formula  symmetry  theory  remark  highest phonon wavenumber at q = 0 (without LO–TO splitting) [1/cm]
TiSnS3Se  Pm, no. 6  HSE06+D3(BJ)  without LO-TO splitting  372
CsCuCdTe2  Cmme, no. 67  PET-OMat-S (machine-learned potential)  without LO-TO splitting  257